Task: estimate the vdW-DF2 result for Cr5W2 (I4/mmm).
Answer: energy of formation 0.09 eV per atom

Task: estimate the TM result for WCuS2Se2 (P-3m1, #164) (remark: doubtful: it includes the strain energy of another functional's geometry).
Answer: energy of formation -0.08 eV per atom

Task: estimate the PBEsol result for AlFe14Ge (Cmmm, #65).
Answer: energy of formation -0.07 eV per atom

Task: estimate the r²SCAN result for Ru3CuAl4 (Cmmm).
Answer: energy of formation -0.72 eV per atom

Q: What does LDA give for KCuMnCl6 (P312) (remark: doubtful: it includes the strain energy of another functional's geometry)?
A: The energy of formation is -1.12 eV per atom.

Q: What does PET-OMat-S (machine-learned potential) give for Ni2Co3IrRu2 (Pmmm, #47)?
A: The energy of formation is 0.12 eV per atom.

Task: estimate the r²SCAN result for InMg5Ag4 (P4/mmm, #123).
Answer: energy of formation -0.20 eV per atom

Task: estimate the PBEsol result for Ag12NbZrSb2 (I4/mmm, #139).
Answer: energy of formation 0.15 eV per atom

Q: What does PBEsol+D3 give for C10H5ClF2P2OS (P-1, #2) (remark: doubtful: it includes the strain energy of another functional's geometry)?
A: The energy of formation is -0.16 eV per atom.

Task: estimate the vdW-DF2 result for Mo2WS2Te4 (P3m1, #156).
Answer: energy of formation -0.29 eV per atom

Q: What does rMS-RPBEl give for Sb3GaS4Te2 (Cm) (remark: doubtful: it includes the strain energy of another functional's geometry)?
A: The energy of formation is -0.07 eV per atom.

Task: estimate the r²SCAN result for HgBe6Te7 (I-4m2).
Answer: energy of formation -0.40 eV per atom

Q: What does r²SCAN give for Pb2ZnBeAs4 (I-42m, #121)?
A: The energy of formation is -0.11 eV per atom.

Q: What does mBEEF give for CuAgK2Te2 (P-6m2, #187)?
A: The energy of formation is -0.74 eV per atom.

Q: What does r²SCAN give for BaGe2As2 (P42mc, #105)?
A: The energy of formation is -0.63 eV per atom.

Q: What does PBEsol give for Co5Ge (Cmmm, #65)?
A: The energy of formation is -0.07 eV per atom.

Q: What does MACE-MPA-0 (machine-learned potential) give for LaPt4Si (Cmmm)?
A: The energy of formation is -0.91 eV per atom.

Task: estimate the SevenNet-0 (machine-learned potential) result for AgCuNi12Pd2 (Cmmm, #65).
Answer: energy of formation 0.08 eV per atom

Task: estimate the PET-MAD-S 1.6 (machine-learned potential) result for Hg2ZnSSe2 (Cmc21, #36).
Answer: energy of formation -0.47 eV per atom

Q: What does TPSS give for AlInPSb (P21/m, #11) (remark: doubtful: it includes the strain energy of another functional's geometry)?
A: The energy of formation is -0.11 eV per atom.

Task: estimate the HSE06 result for V5W3Pd4 (Imm2) (remark: doubtful: it includes the strain energy of another functional's geometry).
Answer: energy of formation -0.18 eV per atom

Q: What does PBEsol give for cubic IrK2Br6?
A: The energy of formation is -1.08 eV per atom.

Task: estimate the PBEsol result for VTiZrN3 (P-3m1, #164) (P-3m1-type order, 0% pairs of dissimilar atoms).
Answer: energy of formation -1.60 eV per atom

Q: What does WC give for HfNi4Si3 (Cmm2, #35) (remark: doubtful: it includes the strain energy of another functional's geometry)?
A: The energy of formation is -0.44 eV per atom.